DFT results

crystal  system  method  remark  ΔE_sol (host + bixbyite Gd₂O₃ → doped host + monoclinic ZrO₂) [eV per Gd]
m-ZrO₂ (001) slab in vacuum (P21/c, 6 cation layers)  2×1 cell, bare, 2 Gd on Zr sites and 1 O vacancy per 54 Å² cell, dopants in the outermost cation layer  one-shot HSE06 on r2SCAN+rVV10 orbitals and geometries  not checked against measurements  -0.037